First-principles data

LaIrAl3 in I4mm; DFT (r2SCAN); imaginary dielectric function ε2 (interband only) at 3 eV 11; imaginary dielectric function ε2 (interband only) at 5 eV 9.7